First-principles data

* single H2S molecule on a suspended graphene membrane with one hydrogen-passivated pore (ten atoms of two fused rings removed, 8 edge sites, one H per site), activated complex for permeation: r2SCAN+rVV10 (remark: a lower path may be missing) shortest H(molecule)–C(sheet) distance 2.49 angstrom, maximum S-H bond length of the molecule 1.340 angstrom, Δr_H, mean in-plane displacement of the nearest H atoms away from the guest 0.17 angstrom, Δr_C, mean in-plane displacement of the nearest C atoms away from the guest 0.08 angstrom, maximum displacement d_max of any atom in the sheet 1.26 angstrom, substrate deformation energy 0.31 eV